At the r2SCAN+rVV10 level, NaZnIn₃Bi₄ [P4̄3m] shows a bulk elastic modulus of 38 GPa.

According to DFT (r2SCAN), Ba₂CuCoN₂ [P2₁/c] has a heat of formation of -0.53 eV/atom.